DFT results

According to ωB97M-V/SMD//B3LYP-D4, the second intermediate in the aqueous cleavage of the Si-O bond of Si(OH)2F-OSi(OH)3 (a cluster model of SiO2) by water (4 further explicit waters, in pure water, associative path; at this point: adduct) has a Si-O Wiberg bond order (bond to the leaving group) of 0.65, an intrinsic atomic orbital charge on the central Si of 1.92 e and an intrinsic atomic orbital charge on the leaving O of -1.03 e.

At the PBEsol on HSE06 geometries level, the complex formed by a Ca substitutional on Al and a Li substitutional on Al in Al1 N1 (charge 0, spin 1/2, about C1 symmetry, nucleus: N with 4 Al at 1.88 to 1.90 Å, 3.49 Å from the atom with the most spin) shows an isotropic ¹⁴N hyperfine coupling a of 4.77 MHz, an axial ¹⁴N hyperfine coupling b (A∥ = a + 2b) of 1.89 MHz, a quadrupole coupling eQVzz/h of ¹⁴N of 0.13 MHz and a net spin on the atom (in its Voronoi cell) of 0.035 electrons.

At the rev-vdW-DF2 level, the band of the O-H stretch of weakly hydrogen-bonded OH bonded to Si (the lower in wavenumber of 2 such; 3 modes per cell) at the reacting site before the step O-SiMe3* + Al2Me6 → O-Al2Me5* + SiMe4 (earlier: SiMe3(NMe2) binds at O-H and loses NMe2 as HNMe2) on alpha-cristobalite SiO2 (101) surface carrying 4.9 × 10¹⁴ single silanols/cm² (A_cell = 1.6 nm²) shows a mean length of the stretching bonds of 0.981 Å.

At the HISS level, the complex formed by a Hf substitutional on Ga and a Ga monovacancy in monoclinic Ga2O3 (at Ga sites with 4 O neighbors (average 1.84 Å) and 4 O neighbors (average 1.84 Å), spin moment 1 μB in the +1 charge state and 2 μB in the 0 charge state, with the +1 charge state in a metastable structure) (remark: it has rearranged away from the named sites; one charge is never the lowest (negative U); may be a broken-symmetry spin state; its two charges lie on unlike sites) shows a mass-weighted displacement ΔQ between the charge states (+1/0) of 3.10 amu^½ Å and a largest displacement of an atom between the charge states (+1/0) of 0.22 Å.

At the HISS level, a V_O defect in the vicinity of the interface between Al2O3 and the As-terminated (001) surface of GaAs (2.2 Å into the amorphous Al2O3 from interface 1, the upper As-terminated (001) face of GaAs against Al2O3, at a site bonded to 4 Al, Fermi level at the VBM of GaAs, against O2 molecules) (remark: one site in one model; a nearby site is lower; a lower state of another sort isn't counted; includes a wider rearrangement of the stack; not converged with the cell's size; a lower structure may be missing; not checked against measurements) shows a formation energy (charge +2) of 5.52 eV.

According to r²SCAN-D4/SMD//B3LYP-D4, the cleavage of the Si–O bond by aqueous HF2⁻ in the Si(OH)3-OSi(OH)2F cluster model of SiO2 (3 additional explicit water molecules, 1 M etchant, associative pathway, not the lowest path found) (remark: this method missed its lab check) has a Gibbs energy barrier at 25 °C (largest rise from the reactants or any minimum reached first) of 57.2 kJ/mol.

At the r2SCAN meta-GGA level, the complex formed by a La substitutional on Hf and a Sn substitutional on Hf in monoclinic HfO2 (space group P21/c) (charge state -1) (remark: such values missed their lab check) shows an initial-state O 1s binding-energy shift from the perfect crystal (one atom 4.3 Å from the defect's centre) of -0.45 eV.

According to transition-state theory with Eckart tunneling on ωB97M-V//ωB97X-D3(BJ), the homogeneous gas-phase silylation step SnCl4 + Si2Cl6 → Sn(SiCl3)Cl3 + SiCl4 (remark: not checked against measurements) has a log10 of the rate constant in cm³ molecule⁻¹ s⁻¹ (100 °C, high-pressure limit) of -52.4, a log10 of the rate constant in cm³ molecule⁻¹ s⁻¹ (200 °C, high-pressure limit) of -44.6, a log10 of the rate constant in cm³ molecule⁻¹ s⁻¹ (300 °C, high-pressure limit) of -39.4 and a log10 of the rate constant in cm³ molecule⁻¹ s⁻¹ (400 °C, high-pressure limit) of -35.8.

According to r²SCAN+rVV10, the removal of one surface atom as TaF(g) on TaN(100) slab (cubic polymorph), initially bare, with F surface coverage of 10.4 atoms per square nanometre (A = 0.77 nm² per surface cell) (remark: not checked against measurements; an upper bound; r2SCAN+rVV10's magnetism here may be an artefact; the starting surface has a lower form) has a removal energy (at the easiest site found, with any ligands taken from the surface) of 7.90 eV.

According to r²SCAN ΔSCF, a random atom in In-Ga-Zn oxide (amorphous, 1:1:4 metal atomic ratio) (no defects introduced) (remark: not checked against measurements; a learned potential made the glass) has a core-level Ga 2p binding-energy shift (relative to its element's mean in the defect-free film, mean over 12 sites) of 0.00 eV, a core-level Ga 2p binding-energy shift (relative to its element's mean in the defect-free film, lowest of 12 sites) of -0.40 eV, a core-level Ga 2p binding-energy shift (relative to its element's mean in the defect-free film, highest of 12 sites) of 0.45 eV, a scatter (1σ) of the core-level Ga 2p binding-energy shift (over 12 sites) of 0.25 eV, a core-level In 3d binding-energy shift (relative to its element's mean in the defect-free film, mean over 12 sites) of -0.05 eV and a core-level In 3d binding-energy shift (relative to its element's mean in the defect-free film, lowest of 12 sites) of -0.31 eV.

At the transition-state theory on r²SCAN+rVV10 level, the etch step (*Si)2(*SiH)Si(NH2) + H2O(g) + H2O(g) → (*Si)2Si(NH2)(OH) + *SiH2 + H2O(g) (H2O breaking the Si-Si dimer bond, with a second H2O as the proton's relay) on (2×1)-reconstructed Si(100) surface with one NH2/H pair on every dimer and all NH2 on the same side of the row (1.18 nm² slab model) (remark: this method missed its lab check on barriers; the saddle may be that of another motion) shows a log10 of the rate constant of crossing the barrier in s⁻¹ (from the adsorbed state, 25 °C) of -16.2, a log10 of the rate constant of crossing the barrier in s⁻¹ (from the adsorbed state, 250 °C) of -4.4 and a log10 of the rate constant of crossing the barrier in s⁻¹ (from the adsorbed state, 600 °C) of 1.9.

According to HSE06 hybrid DFT, a Cu substitutional on Si in orthorhombic C1 N4 Si2 (space group Aea2) (remark: less sure for a partly filled d or f shell; the carriers may be the host's own; a charge may not be stable; the host's gap may be too narrow; this method missed its lab check) has a transition level above valence band (-2/-3) of 4.74 eV and a transition level below conduction band (-2/-3) of 1.04 eV.